First-principles data

perovskite SrSnO3, (001) film at +3% biaxial strain, space group Pnma, pseudocubic axes a ≤ b, single domain at 0 K and fixed strain by LDA (remark: not checked against measurements) → lowest eigenvalue of ε(0) 15.9, intermediate principal value of the static permittivity tensor 17.5, static relative permittivity εr (maximum principal value) 21.1
rutile TiO2 with 1 Zr for Ti in 8 formula units, (001) film at -2% biaxial strain, space group C2/m, the ideal rutile cell's axes a ≤ b, single domain at 0 K and fixed strain by r2SCAN+rVV10 with PBEsol's Born charges and ε∞ (remark: this method missed its lab check; functionals disagree on whether it's polar; undoped rutile TiO2 comes out much too soft) → lowest eigenvalue of ε(0) 157, intermediate principal value of the static permittivity tensor 180, static relative permittivity εr (maximum principal value) 330
perovskite-type BaTiO3 in which hafnium replaces 5 of the titanium atoms in 8 formula units, one quasi-random cell, stress-free, space group Amm2, pseudocubic axes a ≤ b ≤ c, single domain at 0 K and fixed strain by r2SCAN+rVV10 with PBEsol's Born charges and ε∞ (remark: this method missed its lab check; the cell is polar, so this may be a frozen ferroelectric's response) → lowest eigenvalue of ε(0) 42.8, intermediate principal value of the static permittivity tensor 46.3, static relative permittivity εr (maximum principal value) 59.7
Si-substituted rutile TiO2 (1 Si_Ti per 8-f.u. cell), (001) film at +2% biaxial strain, space group C2, the ideal rutile cell's axes a ≤ b, single domain at 0 K and fixed strain by LDA (remark: the same calculation in r2SCAN+rVV10 missed its lab check; functionals disagree on how polar it is; the cell is polar, so this may be a frozen ferroelectric's response; undoped rutile TiO2 comes out much too soft) → lowest eigenvalue of ε(0) 62.5, intermediate principal value of the static permittivity tensor 145, static relative permittivity εr (maximum principal value) 181
Zr-substituted rutile TiO2 (1 Zr_Ti per 8-f.u. cell), single-domain Cm film, coherent (110) epitaxy on MoO2, ideal rutile axes chosen so that a ≤ b, fixed-strain response at 0 K by LDA (remark: the same calculation in r2SCAN+rVV10 missed its lab check; for one orientation of the dopants; the cell is polar, so this may be a frozen ferroelectric's response; undoped rutile TiO2 comes out much too soft) → lowest eigenvalue of ε(0) 31.9, intermediate principal value of the static permittivity tensor 68.8, static relative permittivity εr (maximum principal value) 75.1
perovskite-type BaTiO3 in which zirconium replaces 6 of the titanium atoms in 8 formula units, one quasi-random cell, stress-free, space group Cmc21, pseudocubic axes a ≤ b ≤ c, single domain at 0 K and fixed strain by LDA (remark: the same calculation in r2SCAN+rVV10 missed its lab check; the cell is polar, so this may be a frozen ferroelectric's response) → lowest eigenvalue of ε(0) 44.3, intermediate principal value of the static permittivity tensor 85.4, static relative permittivity εr (maximum principal value) 95.8
rutile-type TiO2 with 2 substitutional Ga on the Ti sublattice and 1 vacancy on the O sublattice per 8-formula-unit cell, most stable configuration considered, (001) epilayer with +2% biaxial strain, P1 symmetry, undistorted rutile axes ordered so that a ≤ b, one domain, fixed cell, 0 K by PBEsol (remark: the same calculation in r2SCAN+rVV10 missed its lab check; the cell is polar, so this may be a frozen ferroelectric's response; undoped rutile TiO2 comes out much too soft) → lowest eigenvalue of ε(0) 53.0, intermediate principal value of the static permittivity tensor 80.4, static relative permittivity εr (maximum principal value) 128
anatase TiO2 with 2 Al for Ti and 1 O vacancy in 8 formula units, lowest arrangement found, (001) film at -2% biaxial strain, space group P1, the ideal anatase cell's axes a ≤ b, single domain at 0 K and fixed strain by LDA (remark: the same calculation in r2SCAN+rVV10 missed its lab check; the anatase cell is partly reconstructed; functionals give different forms of the anatase cell) → lowest eigenvalue of ε(0) 17.8, intermediate principal value of the static permittivity tensor 20.5, static relative permittivity εr (maximum principal value) 29.2
anatase TiO2 with 2 In for Ti and 2 interstitial H in 8 formula units, lowest arrangement found, stress-free, space group P1, the ideal anatase cell's axes a ≤ b, single domain at 0 K and fixed strain by LDA (remark: the same calculation in r2SCAN+rVV10 missed its lab check) → lowest eigenvalue of ε(0) 19.7, intermediate principal value of the static permittivity tensor 28.0, static relative permittivity εr (maximum principal value) 49.4
rutile-type TiO2 with 4 substitutional F on the O sublattice and 1 vacancy on the Ti sublattice per 16-formula-unit cell, stress-free P1 phase, most stable arrangement tested, ideal rutile frame with a ≤ b, single-domain state at fixed strain and 0 K by PBEsol (remark: the same calculation in r2SCAN+rVV10 missed its lab check; the cell is polar, so this may be a frozen ferroelectric's response; undoped rutile TiO2 comes out much too soft) → lowest eigenvalue of ε(0) 202, intermediate principal value of the static permittivity tensor 274, static relative permittivity εr (maximum principal value) 384
rutile TiO2 with 1 Mg for Ti and 2 F for O in 8 formula units, lowest arrangement found, stress-free, space group C2/m, the ideal rutile cell's axes a ≤ b, single domain at 0 K and fixed strain by LDA (remark: the same calculation in r2SCAN+rVV10 missed its lab check; functionals disagree over twofold along one direction; undoped rutile TiO2 comes out much too soft) → lowest eigenvalue of ε(0) 42.5, intermediate principal value of the static permittivity tensor 93.1, static relative permittivity εr (maximum principal value) 141
perovskite phase of CdSnO3, stress-free Pnma structure, pseudocubic axes a ≤ b ≤ c, single domain, 0 K, constant strain by PBEsol (remark: a very soft mode makes the permittivity uncertain along one axis; the gap is narrow, which makes responses unsure) → lowest eigenvalue of ε(0) 16.1, intermediate principal value of the static permittivity tensor 16.8, static relative permittivity εr (maximum principal value) 108
anatase-phase TiO2/ZrO2 superlattice with (001) interfaces, 1 and 1 cation planes in turn, stress-free, space group C2, the ideal anatase cell's axes a ≤ b, single domain at 0 K and fixed strain by PBEsol (remark: the same calculation in r2SCAN+rVV10 missed its lab check; the cell is polar, so this may be a frozen ferroelectric's response) → lowest eigenvalue of ε(0) 14.8, intermediate principal value of the static permittivity tensor 22.9, static relative permittivity εr (maximum principal value) 71.5
Al/Cl co-substituted rutile TiO2 (1 Ti-site Al and 1 O-site Cl per 16 f.u.), clamped single-domain crystal at 0 K, lowest-energy atomic arrangement found, optimized at zero stress, space group Cm, referred to ideal rutile axes a ≤ b by PBEsol (remark: the same calculation in r2SCAN+rVV10 missed its lab check; the rutile cell can't hold a distortion that may lower it; a very soft mode makes the permittivity uncertain along one axis; the cell is polar, so this may be a frozen ferroelectric's response; undoped rutile TiO2 comes out much too soft) → lowest eigenvalue of ε(0) 49.6, intermediate principal value of the static permittivity tensor 174, static relative permittivity εr (maximum principal value) 473
perovskite CaTiO3 with 5 Zr for Ti in 8 formula units, one quasi-random cell, stress-free, space group P1, pseudocubic axes a ≤ b ≤ c, single domain at 0 K and fixed strain by r2SCAN+rVV10 with PBEsol's Born charges and ε∞ (remark: this method missed its lab check; the cell is polar, so this may be a frozen ferroelectric's response; r2SCAN+rVV10 overestimates undoped CaTiO3's permittivity) → lowest eigenvalue of ε(0) 34.3, intermediate principal value of the static permittivity tensor 44.3, static relative permittivity εr (maximum principal value) 51.9
layered Ruddlesden-Popper perovskite Sr4Ti3O10, (001) film at 0% biaxial strain, space group Cmce, the ideal Ruddlesden-Popper cell's axes a ≤ b, single domain at 0 K and fixed strain by PBEsol (remark: the same calculation in r2SCAN+rVV10 missed its lab check) → lowest eigenvalue of ε(0) 39.9, intermediate principal value of the static permittivity tensor 650, static relative permittivity εr (maximum principal value) 810
rutile-type TiO2 with 2 substitutional Y on the Ti sublattice and 1 vacancy on the O sublattice per 8-formula-unit cell, most stable configuration found, (110)-oriented film coherently strained on MoO2, P1 symmetry, axes of the ideal rutile cell with a ≤ b, monodomain, 0 K, fixed strain by r2SCAN+rVV10 with PBEsol's Born charges and ε∞ (remark: this method missed its lab check; the rutile cell is partly reconstructed; functionals give different space groups; for one orientation of the dopants; undoped rutile TiO2 comes out much too soft) → lowest eigenvalue of ε(0) 11.9, intermediate principal value of the static permittivity tensor 25.8, static relative permittivity εr (maximum principal value) 27.8
anatase TiO2 co-doped with 1 Mg and 2 Sb on Ti sites per 8 formula units, lowest-energy arrangement identified, zero stress, space group P2, ideal anatase setting with a ≤ b, monodomain, clamped (constant-strain) response at 0 K by LDA (remark: the same calculation in r2SCAN+rVV10 missed its lab check) → lowest eigenvalue of ε(0) 16.2, intermediate principal value of the static permittivity tensor 24.4, static relative permittivity εr (maximum principal value) 29.8
perovskite SrTiO3 with 1 Zn and 2 Ta both substituting for Ti per 8 formula units, most stable configuration found, fully relaxed, P1 symmetry, pseudocubic a ≤ b ≤ c, clamped single-domain values at 0 K by r2SCAN+rVV10 with PBEsol's Born charges and ε∞ (remark: this method missed its lab check; a very soft mode makes the permittivity uncertain along one axis; the cell is polar, so this may be a frozen ferroelectric's response; its symmetry isn't settled; omits the quantum motion that keeps real SrTiO3 non-polar) → lowest eigenvalue of ε(0) 61.5, intermediate principal value of the static permittivity tensor 180, static relative permittivity εr (maximum principal value) 189
Sc/F co-substituted rutile TiO2 (1 Ti-site Sc and 1 O-site F per 16 f.u.), clamped single-domain crystal at 0 K, lowest-energy atomic arrangement found, optimized at zero stress, space group Cm, referred to ideal rutile axes a ≤ b by PBEsol (remark: the same calculation in r2SCAN+rVV10 missed its lab check; a very soft mode makes the permittivity uncertain along one axis; functionals disagree on how polar it is; the cell is polar, so this may be a frozen ferroelectric's response; undoped rutile TiO2 comes out much too soft) → lowest eigenvalue of ε(0) 318, intermediate principal value of the static permittivity tensor 600, static relative permittivity εr (maximum principal value) 980
rutile TiO2, (101) film strained 50% of the way to the lattice of IrO2, space group P21/c, the ideal rutile cell's axes, single domain at 0 K and fixed strain by PBEsol (remark: the same calculation in r2SCAN+rVV10 missed its lab check; functionals disagree over twofold along one direction; undoped rutile TiO2 comes out much too soft) → lowest eigenvalue of ε(0) 285, intermediate principal value of the static permittivity tensor 410, static relative permittivity εr (maximum principal value) 920
perovskite SrTiO3, (110) film clamped to the lattice of BaSnO3, space group Cc, pseudocubic axes a ≤ b, single domain at 0 K and fixed strain by PBEsol (remark: the same calculation in r2SCAN+rVV10 missed its lab check; the cell is polar, so this may be a frozen ferroelectric's response; omits the quantum motion that keeps real SrTiO3 non-polar) → lowest eigenvalue of ε(0) 22.4, intermediate principal value of the static permittivity tensor 38.2, static relative permittivity εr (maximum principal value) 63.2
a (110) superlattice of rock-salt MgO and BeO, 5 and 1 cation planes in turn, stress-free, space group Pm, pseudocubic axes a ≤ b, single domain at 0 K and fixed strain by r2SCAN+rVV10 with PBEsol's Born charges and ε∞ (remark: not checked against measurements; r2SCAN+rVV10 misses the rise in permittivity seen in real (Be,Mg)O films) → lowest eigenvalue of ε(0) 8.68, intermediate principal value of the static permittivity tensor 9.06, static relative permittivity εr (maximum principal value) 10.1
rutile TiO2, (111) film strained 25% of the way to the lattice of MoO2, space group C2/c, the ideal rutile cell's axes a ≤ b, single domain at 0 K and fixed strain by LDA (remark: the same calculation in r2SCAN+rVV10 missed its lab check; undoped rutile TiO2 comes out much too soft) → lowest eigenvalue of ε(0) 134, intermediate principal value of the static permittivity tensor 186, static relative permittivity εr (maximum principal value) 351